1. monoclinic Al7BN8 (space group Cm, No. 8), Pd at an interstitial site (Pd_i), atomically ordered alloy: r²SCAN shortest Pd–N bond length, q = +4 2.05 Å, shortest Pd–B bond length, q = +2 1.96 Å, shortest Pd–B bond length, q = +1 1.92 Å, shortest Pd–B bond length, q = 0 1.88 Å